Computed values

alpha-GeTe / HSE06+SOC / undoped carriers of each sign (300 K): 1.2e+14 per cm³ / undoped carriers of each sign (600 K): 1.3e+17 per cm³ / undoped carriers of each sign (900 K): 1.9e+18 per cm³
barium platinum oxide Ba₂PtO₃ (space group No. 71) / HSE06+SOC / undoped carriers of each sign (900 K): 8.5e+15 per cm³